Simulation summary

Formula, Symmetry, Theory, Remark, Energy of mixing from Ti2SiWC4 and Ti2GeWC4 in the P3m1 structure [meV/atom]
Ti4SiGeW2C8, Cm, r²SCAN+rVV10, doubtful: it includes the strain energy of another functional's geometry, -1.623